First-principles data

According to PBEsol, the (110) surface plane of monoclinic SeSnTe in C2/m, monoclinic (7.6 Å slab) has a calculated energy gap of 0.00 eV.
At the r2SCAN level, tetragonal Al5Mn2Sc in I4/mmm, tetragonal shows a calculated energy gap of 0.00 eV.
At the PBEsol level, a film with its surfaces parallel to the (110) planes of InLa (~14 Å thick, outermost In replaced by Ga) shows a calculated energy gap of 0.00 eV.
According to vdW-DF-cx, tetragonal Al2Ti3Zn in P4/mmm, tetragonal has a calculated energy gap of 0.00 eV.
According to HSE06, the (100) surface plane of tetragonal InPdZr6 in I4/mmm, tetragonal (11.0 Å slab) has a calculated energy gap of 0.00 eV.
At the r2SCAN level, orthorhombic Mo5NbTi in Fmm2, orthorhombic shows a calculated energy gap of 0.00 eV.
At the HISS+SOC level, the (11-20) surface of Ta3MoGa2C2 in P3m1 (6.2 Å film) shows a calculated energy gap of 0.00 eV.
At the HSE06 level, orthorhombic Mo2P3 in Amm2, orthorhombic shows a calculated energy gap of 0.00 eV.
According to HISS, the (001) surface of Ti3SiC in Pnma (11.8 Å film) has a calculated energy gap of 0.00 eV.
According to HSE06, a film with its surfaces parallel to the (101) planes of AlCr4V (~8 Å thick, outermost Cr replaced by W) has a calculated energy gap of 0.00 eV.
At the r2SCAN level, the (110) surface plane of orthorhombic ORuZr3 in Cmcm, orthorhombic (12.6 Å slab) shows a calculated energy gap of 0.00 eV.
According to HSE06, the (100) surface plane of tetragonal Ag2CaGa2 in P4/nmm, tetragonal (8.6 Å slab) has a calculated energy gap of 0.00 eV.